Relaxed structures from a DFT study of these cases:
- bis(ethylcyclopentadienyl)ruthenium adsorbed on a full inhibitor layer of octylphosphonic acid (bound by OctPO3H2 → PC8H18O3* + ½ H2; 5.7 per nm²) on bare Ru(0001)
- the reaction [C8H18O3P]H* + Ru(EtCp)2 → [C8H18O3P]Ru(EtCp)* + EtCpH (Ru(EtCp)2 = bis(ethylcyclopentadienyl)ruthenium) at a full inhibitor layer of octylphosphonic acid (bound by OctPO3H2 → PC8H18O3* + ½ H2; 5.7 per nm²) on bare Ru(0001)
- the reaction Ru(EtCp)2 → C14H17Ru* + H* (by C-H scission; Ru(EtCp)2 = bis(ethylcyclopentadienyl)ruthenium) at a full inhibitor layer of octylphosphonic acid (bound by OctPO3H2 → PC8H18O3* + ½ H2; 5.7 per nm²) on bare Ru(0001)
- bis(ethylcyclopentadienyl)ruthenium adsorbed on a full inhibitor layer of octylphosphonic acid (bound by OctPO3H2 → PC8H18O3* + ½ H2; 5.7 per nm²), less one molecule per cell, on bare Ru(0001)
- the reaction Ru(EtCp)2 → C14H17Ru* + H* (by C-H scission; Ru(EtCp)2 = bis(ethylcyclopentadienyl)ruthenium) at a full inhibitor layer of octylphosphonic acid (bound by OctPO3H2 → PC8H18O3* + ½ H2; 5.7 per nm²), less one molecule per cell, on bare Ru(0001)
- the reaction [C8H18O3P]H* + Ru(EtCp)2 → [C8H18O3P]Ru(EtCp)* + EtCpH (Ru(EtCp)2 = bis(ethylcyclopentadienyl)ruthenium) at a full inhibitor layer of octylphosphonic acid (bound by OctPO3H2 → PC8H18O3* + ½ H2; 5.7 per nm²), less one molecule per cell, on bare Ru(0001)

They can include metastable forms and reference structures, such as a clean host or a free molecule. Learned potentials proposed many of the starting structures, and made any amorphous part.

A slab (C64H144O24P8Ru100), relaxed in r2SCAN+rVV10 with the first 50 atoms held:
340
Lattice="13.485 0 0 -6.7425 11.6784 0 0 0 35" pbc="T T F"
Ru 0 1.557 6
Ru 2.697 1.557 6
Ru 5.394 1.557 6
Ru 8.091 1.557 6
Ru 10.788 1.557 6
Ru -1.349 3.893 6
Ru 1.348 3.893 6
Ru 4.045 3.893 6
Ru 6.742 3.893 6
Ru 9.439 3.893 6
Ru -2.697 6.229 6
Ru 0 6.229 6
Ru 2.697 6.229 6
Ru 5.394 6.229 6
Ru 8.091 6.229 6
Ru -4.046 8.564 6
Ru -1.349 8.564 6
Ru 1.348 8.564 6
Ru 4.045 8.564 6
Ru 6.742 8.564 6
Ru -5.394 10.9 6
Ru -2.697 10.9 6
Ru 0 10.9 6
Ru 2.697 10.9 6
Ru 5.394 10.9 6
Ru 1.348 0.779 8.126
Ru 4.045 0.779 8.126
Ru 6.742 0.779 8.126
Ru 9.439 0.779 8.126
Ru 12.136 0.779 8.126
Ru 0 3.114 8.126
Ru 2.697 3.114 8.126
Ru 5.394 3.114 8.126
Ru 8.091 3.114 8.126
Ru 10.788 3.114 8.126
Ru -1.349 5.45 8.126
Ru 1.348 5.45 8.126
Ru 4.045 5.45 8.126
Ru 6.742 5.45 8.126
Ru 9.439 5.45 8.126
Ru -2.697 7.786 8.126
Ru 0 7.786 8.126
Ru 2.697 7.786 8.126
Ru 5.394 7.786 8.126
Ru 8.091 7.786 8.126
Ru -4.046 10.121 8.126
Ru -1.349 10.121 8.126
Ru 1.348 10.121 8.126
Ru 4.045 10.121 8.126
Ru 6.742 10.121 8.126
Ru -2.693 6.235 10.239
Ru -4.045 8.559 10.245
Ru -1.354 8.573 10.244
Ru 6.738 8.559 10.243
Ru 0.003 1.549 10.254
Ru 2.702 1.554 10.262
Ru 5.389 1.562 10.273
Ru 8.1 1.562 10.258
Ru 10.785 1.559 10.262
Ru -1.352 3.893 10.251
Ru 1.357 3.893 10.255
Ru 4.051 3.896 10.265
Ru 6.742 3.891 10.27
Ru 9.436 3.897 10.258
Ru 0.004 6.227 10.253
Ru 2.692 6.224 10.278
Ru 5.391 6.233 10.261
Ru 8.091 6.233 10.254
Ru 1.351 8.57 10.258
Ru 4.044 8.551 10.253
Ru -5.393 10.895 10.259
Ru -2.695 10.901 10.277
Ru 0.003 10.891 10.264
Ru 2.694 10.904 10.261
Ru 5.398 10.897 10.257
Ru 1.351 0.774 12.288
Ru 4.048 0.779 12.326
Ru 6.756 0.789 12.269
Ru 9.446 0.786 12.307
Ru 12.139 0.79 12.292
Ru 0.012 3.112 12.275
Ru 2.696 3.108 12.288
Ru 5.394 3.128 12.321
Ru 8.105 3.116 12.31
Ru 10.798 3.144 12.296
Ru 1.308 5.433 12.31
Ru -1.358 5.469 12.254
Ru 4.048 5.478 12.312
Ru 6.745 5.493 12.306
Ru 9.448 5.49 12.28
Ru -2.705 7.782 12.262
Ru -0.022 7.785 12.265
Ru 2.7 7.771 12.314
Ru 5.409 7.779 12.269
Ru 8.082 7.783 12.266
Ru -4.047 10.077 12.303
Ru -1.34 10.11 12.314
Ru 1.371 10.109 12.315
Ru 4.065 10.091 12.272
Ru 6.74 10.084 12.298
O -0.088 7.729 14.323
O 1.32 0.693 14.381
O 9.476 0.69 14.437
O 12.146 0.947 14.421
O 2.733 3.151 14.354
O 10.955 3.25 14.418
O 9.367 5.53 14.363
O -1.179 10.233 14.437
O 6.714 0.818 14.463
O -0.013 3.05 14.528
O 8.147 3.198 14.476
O 5.291 3.337 14.542
O 3.951 5.424 14.487
O 1.595 10.07 14.457
O 6.771 10.092 14.46
O 4.079 10.158 14.473
O 4.161 0.638 14.601
O 6.877 5.344 14.622
O 0.936 5.399 14.591
O -4.188 10.213 14.599
H -3.489 10.936 14.65
H 6.786 1.77 14.71
H 6.177 4.598 14.664
H 3.073 6.588 14.739
O 2.428 7.396 14.742
H 4.953 10.569 14.673
H 0.23 4.003 14.752
P 12.072 2.372 14.929
P 3.902 3.931 14.911
P 8.296 4.637 14.944
P 2.725 10.946 14.933
P -5.58 10.981 14.932
P 0.939 6.869 15.011
P -1.282 11.626 14.989
H 8.89 6.849 16.477
C 11.964 2.273 16.725
C 3.711 3.876 16.696
C 8.568 4.722 16.717
C 0.545 7.156 16.744
C 2.821 10.924 16.74
C -5.654 11.071 16.72
H 7.391 1.241 16.845
H 9.57 4.295 16.846
H 0.459 8.25 16.767
C -1.025 11.564 16.778
H 2.835 0.655 16.911
H 10.897 2.11 16.915
H 2.673 4.165 16.893
H -0.475 6.778 16.876
H 3.498 8.888 16.859
H -0.439 10.654 16.945
H 12.482 1.356 17.024
H 1.331 1.518 16.974
H 3.792 2.822 16.982
H 4.788 10.055 16.98
H 6.772 11.096 16.999
H 9.856 0.247 17.066
H -5.254 10.13 17.114
H 1.803 10.753 17.103
H 5.855 2.01 17.174
H 7.872 4.068 17.248
H 5.708 4.496 17.233
H 4.54 5.795 17.218
C 8.519 6.163 17.246
C 1.818 0.596 17.31
H -1.547 4.364 17.284
C 3.76 9.854 17.302
H -1.995 11.405 17.261
C 6.437 1.101 17.366
H 0.043 3.619 17.364
H 7.475 6.434 17.425
C 4.673 4.743 17.497
C -1.021 3.444 17.565
H 2.491 6.963 17.664
C 1.45 6.692 17.875
H 1.424 5.601 17.967
H -3.082 6.145 18.263
C 9.353 6.345 18.512
H -3.914 8.498 18.459
C 1.822 0.488 18.822
H 8.472 2.21 18.835
H 7.165 8.201 18.756
C 3.711 9.758 18.821
C 6.709 0.978 18.861
C 4.473 4.566 18.996
H 0.964 8.424 19.036
H 7.249 0.042 19.063
H 6.986 3.088 19.131
C -1.228 3.15 19.05
H 4.271 8.87 19.138
H 2.674 9.59 19.135
H -4.347 11.275 19.107
H 10.54 0.211 19.234
H 0.793 0.298 19.158
H 11.195 2.928 19.222
H 3.414 4.715 19.242
C 1.013 7.337 19.188
C -4.251 7.726 19.163
H 3.416 1.837 19.34
H -0.686 2.229 19.307
H 1.834 2.593 19.285
H 4.698 3.527 19.268
H 9.065 5.584 19.252
H 5.76 0.907 19.41
C 7.518 2.16 19.379
H -0.013 7.033 19.426
H 5.337 11.056 19.377
C 2.361 1.679 19.59
H 6.379 5.356 19.576
H 5.091 6.538 19.587
C 7.804 8.006 19.625
C 4.262 10.958 19.581
H 0.246 4.544 19.77
H -1.395 5.166 19.774
C 5.323 5.495 19.842
C -0.796 4.271 19.983
H -3.568 7.768 20.018
H 7.422 7.085 20.071
H 2.965 7.211 20.086
H -5.605 10.091 20.217
C 1.92 7.045 20.373
H 1.849 5.984 20.645
C 7.602 9.124 20.642
H 9.421 3.555 20.788
C 7.793 2.145 20.875
H 6.526 9.191 20.852
H 8.399 1.266 21.137
C 2.204 1.467 21.089
H 7.856 4.276 21.088
C 4.038 10.814 21.081
H 1.145 1.257 21.299
C 8.486 3.416 21.347
C 5.133 5.273 21.336
H 1.738 8.961 21.301
H 2.962 10.875 21.291
H 2.754 0.564 21.385
H 6.844 2.038 21.419
H 4.342 9.805 21.395
C -0.932 3.913 21.459
H 11.223 1.173 21.63
H 2.18 3.559 21.593
H 5.467 4.259 21.592
H 4.062 5.303 21.574
C 1.588 7.911 21.581
H 12.594 0.085 21.73
H -0.276 3.065 21.694
H -1.954 3.561 21.652
H 3.735 2.785 21.83
H 0.524 7.814 21.83
H -4.066 9.045 21.821
C 11.517 0.159 21.93
C 2.656 2.633 21.95
H 6.935 6.244 21.974
H 5.539 7.29 21.982
C -5.144 8.925 21.961
H -1.281 5.925 22.14
H 0.394 5.433 22.212
C 5.869 6.269 22.217
H 6.121 0.032 22.282
H 8.204 7.895 22.304
C -0.628 5.078 22.391
H 3.497 7.666 22.548
H 0.518 10.404 22.536
O -1.791 8.796 22.623
C 8.777 3.448 22.842
H 10.129 5.148 22.762
C 2.433 7.592 22.805
H -5.434 10.924 22.783
C -5.649 9.88 23.036
C -0.209 11.043 23.044
H 9.527 2.684 23.086
H 8.469 5.562 23.149
H 2.268 6.545 23.093
H 6.751 9.807 23.145
C 9.247 4.817 23.314
C 2.326 2.432 23.422
H 7.869 3.167 23.388
C 4.519 11.654 23.421
H 1.246 2.272 23.52
P -1.545 9.942 23.514
H 10.199 0.152 23.625
H 8.085 0.655 23.726
C 5.68 5.989 23.701
H -3.622 10.54 23.667
H 4.702 10.606 23.693
O -2.753 10.968 23.674
H 2.809 1.515 23.777
H 2.439 9.518 23.759
H 2.317 4.539 23.933
C -0.787 4.741 23.869
H 6.036 4.973 23.907
H 4.609 5.98 23.928
H 11.972 1.934 24.011
H -1.73 4.208 24.019
C 2.141 8.491 23.999
H -5.234 9.654 24.026
H 6.021 1.945 24.121
C 7.216 0.153 24.163
H -0.311 0.657 24.173
H 0.004 4.053 24.181
H 1.059 8.524 24.162
C 12.112 0.888 24.291
C 2.756 3.603 24.291
H 3.842 3.724 24.273
H 9.49 4.821 24.379
H -1.597 6.643 24.449
H 6.052 7.999 24.42
H 7.468 6.956 24.479
H 0.164 6.533 24.625
C 6.385 6.977 24.618
C -0.774 5.985 24.749
C 6.361 1.205 24.859
H 0.863 11.13 24.907
O -1.245 9.486 25.024
H -1.136 8.527 25.063
H 3.918 8.075 25.176
H 5.455 0.747 25.265
H 11.865 0.788 25.35
H 2.454 3.471 25.332
C 2.832 8.04 25.28
H 2.561 7.008 25.525
H 8.169 2.088 25.609
H 6.524 3.917 25.594
H 6.182 6.76 25.669
H -0.888 5.739 25.807
C 7.151 1.9 25.969
H 2.559 8.667 26.131
H 4.411 5.001 26.335
H 4.521 2.535 26.374
C 6.558 3.223 26.444
H 7.253 1.211 26.817
C 5.16 3.117 27.045
H 7.239 3.673 27.173
C 4.498 4.472 27.291
H 3.473 4.31 27.64
H 6.236 5.608 27.948
H 5.21 2.553 27.985
C 5.232 5.356 28.292
H 4.696 6.294 28.453
H 5.33 4.857 29.26

A slab (C78H162O24P8Ru101), relaxed in r2SCAN+rVV10 with the first 50 atoms held:
373
Lattice="13.485 0 0 -6.7425 11.6784 0 0 0 37.5" pbc="T T F"
Ru 0 1.557 6
Ru 2.697 1.557 6
Ru 5.394 1.557 6
Ru 8.091 1.557 6
Ru 10.788 1.557 6
Ru -1.349 3.893 6
Ru 1.348 3.893 6
Ru 4.045 3.893 6
Ru 6.742 3.893 6
Ru 9.439 3.893 6
Ru -2.697 6.229 6
Ru 0 6.229 6
Ru 2.697 6.229 6
Ru 5.394 6.229 6
Ru 8.091 6.229 6
Ru -4.046 8.564 6
Ru -1.349 8.564 6
Ru 1.348 8.564 6
Ru 4.045 8.564 6
Ru 6.742 8.564 6
Ru -5.394 10.9 6
Ru -2.697 10.9 6
Ru 0 10.9 6
Ru 2.697 10.9 6
Ru 5.394 10.9 6
Ru 1.348 0.779 8.126
Ru 4.045 0.779 8.126
Ru 6.742 0.779 8.126
Ru 9.439 0.779 8.126
Ru 12.136 0.779 8.126
Ru 0 3.114 8.126
Ru 2.697 3.114 8.126
Ru 5.394 3.114 8.126
Ru 8.091 3.114 8.126
Ru 10.788 3.114 8.126
Ru -1.349 5.45 8.126
Ru 1.348 5.45 8.126
Ru 4.045 5.45 8.126
Ru 6.742 5.45 8.126
Ru 9.439 5.45 8.126
Ru -2.697 7.786 8.126
Ru 0 7.786 8.126
Ru 2.697 7.786 8.126
Ru 5.394 7.786 8.126
Ru 8.091 7.786 8.126
Ru -4.046 10.121 8.126
Ru -1.349 10.121 8.126
Ru 1.348 10.121 8.126
Ru 4.045 10.121 8.126
Ru 6.742 10.121 8.126
Ru -1.356 3.895 10.249
Ru 1.354 3.897 10.242
Ru -4.043 8.558 10.247
Ru -1.354 8.568 10.245
Ru 6.739 8.556 10.236
Ru 0 1.548 10.258
Ru 2.699 1.553 10.252
Ru 5.389 1.564 10.27
Ru 8.102 1.556 10.259
Ru 10.784 1.558 10.269
Ru 4.054 3.898 10.261
Ru 6.741 3.893 10.268
Ru 9.439 3.897 10.262
Ru -2.696 6.235 10.251
Ru -0.001 6.233 10.253
Ru 2.698 6.227 10.269
Ru 5.393 6.233 10.264
Ru 8.094 6.231 10.263
Ru 1.347 8.565 10.254
Ru 4.049 8.558 10.256
Ru -5.396 10.893 10.255
Ru -2.695 10.904 10.269
Ru -0.002 10.892 10.254
Ru 2.699 10.904 10.263
Ru 5.396 10.896 10.259
Ru 1.358 0.76 12.285
Ru 4.04 0.789 12.315
Ru 6.751 0.781 12.271
Ru 9.448 0.776 12.324
Ru 12.14 0.774 12.298
Ru 0.012 3.124 12.265
Ru 2.691 3.11 12.268
Ru 5.391 3.13 12.323
Ru 8.099 3.108 12.291
Ru 10.809 3.137 12.304
Ru 1.317 5.448 12.278
Ru -1.358 5.471 12.263
Ru 4.048 5.48 12.319
Ru 6.745 5.493 12.318
Ru 9.45 5.487 12.312
Ru -2.713 7.778 12.271
Ru -0.025 7.793 12.297
Ru 2.71 7.775 12.303
Ru 5.417 7.774 12.272
Ru 8.09 7.779 12.271
Ru -4.033 10.089 12.298
Ru -1.357 10.111 12.307
Ru 1.35 10.109 12.284
Ru 4.069 10.099 12.295
Ru 6.737 10.075 12.291
O 2.687 3.135 14.339
O 1.368 0.619 14.407
O 12.157 0.872 14.409
O 8.124 3.135 14.394
O 11.049 3.215 14.42
O 1.065 5.447 14.359
O 9.368 5.451 14.433
O -0.02 7.767 14.416
O 6.784 10.021 14.4
O 1.415 10.084 14.362
O -1.313 10.243 14.408
O 9.475 0.624 14.5
O 4.123 0.771 14.476
O 6.664 0.769 14.47
O 0.021 3.042 14.507
O 3.926 5.404 14.516
O 5.248 3.325 14.571
O 3.939 10.079 14.577
H 6.707 1.726 14.693
H 0.887 2.613 14.703
H 6.16 4.572 14.706
O 6.885 5.291 14.677
H 3.794 9.122 14.712
H -4.27 9.157 14.731
O -4.186 10.125 14.66
H 3.133 6.624 14.79
O 2.503 7.445 14.835
P 12.134 2.293 14.922
P 3.856 3.911 14.925
P -5.601 10.906 14.934
P 2.556 10.881 14.946
P -1.43 11.647 14.934
P 8.288 4.539 14.961
P 1.009 6.828 14.982
H 8.71 7.184 16.27
H 10.416 5.312 16.613
C 12.057 2.209 16.716
C 3.559 3.796 16.698
C 8.513 4.309 16.74
C 0.661 6.539 16.73
H 6.536 7.889 16.735
C 2.395 10.631 16.716
C -5.806 10.95 16.705
C -1.253 11.599 16.737
H 8.676 3.231 16.817
H 2.491 4.011 16.818
H -0.432 6.468 16.777
H 2.518 9.548 16.815
H 7.235 1.172 16.873
H 10.98 2.182 16.905
H 1.041 5.533 16.933
H -0.729 10.661 16.948
H 6.598 10.996 16.873
H 12.431 1.22 16.987
H 3.679 2.736 16.953
H 1.347 10.829 16.954
H 2.705 0.424 17.139
H 5.738 2.046 17.05
H -5.492 9.969 17.064
H 1.233 1.342 17.221
H -2.249 11.499 17.176
C 6.241 1.113 17.33
H 7.572 4.516 17.255
C 8.554 7.39 17.335
H -1.162 4.252 17.399
H 5.451 4.507 17.438
C 9.684 5.065 17.388
H 4.21 5.737 17.365
H 4.35 11.23 17.398
C 1.664 0.367 17.466
H 0.294 3.279 17.493
H -4.465 8.364 17.523
C -0.792 3.251 17.632
C 4.383 4.683 17.615
C 7.046 7.479 17.615
H 0.778 8.499 17.64
H 9.827 0.729 17.715
H 6.655 6.463 17.73
H 2.268 7.567 17.727
C 3.304 11.336 17.705
C 1.176 7.493 17.799
H 10.178 4.386 18.089
C 9.292 6.319 18.162
H -3.282 6.742 18.6
H 6.754 9.377 18.603
C 6.407 1.064 18.847
H 8.251 2.161 18.837
C 6.65 8.314 18.839
C 1.574 0.101 18.96
H 6.821 3.158 18.962
H 8.667 6.018 19.009
H 5.578 8.168 19.029
H 6.859 0.108 19.14
H 11.257 2.754 19.138
C -1.137 2.858 19.068
C 4.064 4.43 19.083
H 3.364 9.685 19.067
C 3.113 10.753 19.098
H 0.515 0.003 19.235
H 2.983 4.549 19.246
H 1.049 5.923 19.248
C 0.797 6.989 19.187
H -4.722 10.8 19.178
H 5.426 1.1 19.336
H -0.744 1.85 19.25
C 7.269 2.225 19.325
H 4.287 3.381 19.322
H -0.293 7.043 19.306
H 2.048 10.799 19.361
H 1.847 2.146 19.584
H 3.3 1.17 19.665
C 2.219 1.148 19.849
H 5.899 5.255 19.826
H 4.563 6.382 19.834
H 4.992 11.366 19.947
C 4.825 5.336 20.036
H 8.487 8.207 19.969
H -1.062 4.781 20.056
C 7.413 8.059 20.135
C -0.674 3.765 20.198
H 0.421 3.849 20.194
H 2.565 7.642 20.216
C 3.924 11.413 20.2
H 10.414 0.801 20.27
C 1.476 7.707 20.344
H 1.233 8.776 20.328
H 7.297 7.014 20.443
H 9.241 3.58 20.623
H 7.747 4.48 20.722
C 7.485 2.353 20.827
H 7.101 10.025 20.974
C 8.276 3.617 21.147
H 8.012 1.469 21.211
C 1.951 0.87 21.321
H 6.516 2.385 21.343
C 6.947 8.979 21.253
H 5.876 8.852 21.431
H 3.884 9.658 21.423
H 0.87 0.929 21.501
C -1.141 3.213 21.541
C 4.574 5.025 21.505
C 3.701 10.733 21.543
H -4.519 11.51 21.548
H -0.841 2.161 21.617
H 11.246 3.201 21.557
H 4.814 3.972 21.7
H 3.502 5.133 21.724
H 1.231 6.023 21.652
C 1.096 7.112 21.693
H 2.643 10.818 21.824
H 0.025 7.273 21.876
H 2.434 2.848 22.015
H -2.431 9.139 22.03
H 3.755 1.705 22.146
H -0.33 10.266 22.115
H 6.441 5.819 22.217
H 7.477 8.803 22.192
C 2.668 1.807 22.276
H 5.124 6.96 22.268
H 5.62 11.309 22.316
H 10.228 5.183 22.39
C 5.374 5.908 22.449
H 8.687 6.042 22.497
C 8.513 3.873 22.628
H -2.896 10.724 22.617
H -0.89 5.02 22.703
H 2.965 7.505 22.688
C 4.581 11.262 22.666
H 0.462 3.912 22.8
C -0.635 3.954 22.769
H 11.037 0.615 22.912
C 9.249 5.186 22.88
C 1.894 7.664 22.866
H 1.76 8.751 22.926
C -2.311 9.834 22.868
H 9.078 3.036 23.059
H 7.549 3.89 23.149
C -0.84 10.204 23.085
H 5.757 0.675 23.226
H 8.178 0.24 23.392
H -0.343 9.395 23.633
H 4.715 9.355 23.63
C 2.303 1.555 23.733
H 1.216 1.644 23.846
C -0.644 11.514 23.846
C 5.155 5.589 23.919
C 4.526 10.396 23.918
H 2.548 0.518 23.993
H 11.19 3.433 24.019
H 9.394 5.346 23.953
H -2.827 6.938 24.01
O -4.559 8.784 24.036
H -0.961 2.307 24.109
C -1.201 3.376 24.059
H 5.408 4.537 24.105
H 1.7 5.949 24.143
H 4.087 5.681 24.151
C 1.501 7.027 24.192
C 7.544 0.059 24.269
H 0.416 7.119 24.322
P -3.122 9.049 24.289
H 3.511 10.416 24.33
H 2.808 3.548 24.421
O -2.323 7.631 24.455
H 6.557 10.715 24.594
H 4.086 2.359 24.672
C 3.002 2.506 24.693
H 7.041 6.366 24.673
H 5.746 7.544 24.655
H 1.183 10.808 24.715
H -1.282 11.499 24.734
H 7.423 2.139 24.809
C 5.967 6.489 24.838
H 9.832 1.549 24.954
C 5.537 10.815 24.976
H 12.128 0.178 25.277
C 7.729 1.194 25.269
C -0.695 4.079 25.309
H -0.931 5.147 25.278
H 3.312 7.564 25.263
H 0.391 3.986 25.398
C 2.228 7.635 25.384
H 1.984 8.695 25.491
O -2.703 9.886 25.489
H 2.662 2.362 25.721
C 9.162 1.286 25.784
H 9.786 4.041 25.758
H -4.687 10.958 25.829
H 5.757 6.282 25.89
H 5.459 10.195 25.872
H -0.624 8.111 25.982
H 7.775 8.583 26.011
H 9.478 0.289 26.115
H 7.048 1.04 26.118
H -1.141 3.66 26.214
H 8.088 3.888 26.211
H 1.961 7.139 26.32
C 9.111 3.725 26.559
H 0.241 10.551 26.763
C 9.363 2.27 26.933
C -4.8 11.028 26.908
C -0.688 8.514 26.981
H -2.074 6.109 27.132
H 9.271 6.95 27.055
C 7.828 8.539 27.101
H -5.738 11.572 27.115
H 7.606 6.39 27.23
H 10.387 2.17 27.31
H 3.583 0.898 27.357
H 9.277 4.389 27.409
C -0.265 9.826 27.379
C 8.312 7.164 27.531
H 6.808 8.713 27.475
C -4.801 9.666 27.576
Ru -2.449 9.74 27.585
C -3.61 11.628 27.615
H 8.704 1.986 27.762
H 0.256 5.565 27.852
C -1.723 6.419 28.119
C -1.302 7.848 28.067
H -0.895 4.477 28.633
C -0.57 5.516 28.565
H 8.447 7.089 28.613
C -0.641 9.986 28.741
H -2.566 6.309 28.806
C -4.231 9.797 28.854
C -3.506 11.037 28.898
C -1.304 8.784 29.158
H -0.462 10.86 29.348
H -0.19 5.82 29.542
H -4.297 9.082 29.661
H -2.981 11.428 29.758
H -1.701 8.59 30.144
